Simulation summary

crystal  case  method  separation factor
SiGeO4-LAU at T = 258 K and p = 3 bar  binary Kr/Ar, y_Kr = 10%  Ours   (rVV10)  18.8
SiO2 with ATO topology at 230 K and 3.5 bar  binary Kr/Ar, y_Kr = 10%  VASP (rev-vdW-DF2)  21.1